Computed values

| crystal | case | theory | remark | result |
|---|---|---|---|---|
| a free-standing (100) film of 6 cation layers cut from antipolar orthorhombic (Pbca) HfO2 | indexed on a 10.0 × 5.2 × 5.0 Å cell, with 2 HF taken up on each face per 26 Å² cell | r2SCAN+rVV10 | not checked against measurements | mean bond length of F bound to 1 cation (at the surface) 1.93 Å; mean Bader charge of F bound to 1 cation (at the surface) -0.71 e; mean bond length of O bound to 4 cations (at the surface) 2.16 Å; mean Bader charge of O bound to 4 cations (at the surface) -1.33 e; mean bond length of OH bound to 2 cations (at the surface) 2.14 Å; mean Bader charge of OH bound to 2 cations (at the surface) -0.65 e |
| vacuum-separated ZrO2 (112) slab containing 8 cation planes and constructed from the tetragonal structure (space group P42/nmc) | indices w.r.t. 3.6×3.6×5.2 Å cell, O swapped for 2 F on both sides, 3× per side per 37 Å² | r2SCAN+rVV10 | not checked against measurements; it may have no barrier to the lower form; only metastable | mean bond length of F bound to 1 cation (at the surface) 1.88 Å; mean Bader charge of F bound to 1 cation (at the surface) -0.65 e; mean bond length of F bound to 2 cations (at the surface) 2.16 Å; mean Bader charge of F bound to 2 cations (at the surface) -0.76 e; mean bond length of F bound to 3 cations (at the surface) 2.30 Å; mean Bader charge of F bound to 3 cations (at the surface) -0.77 e |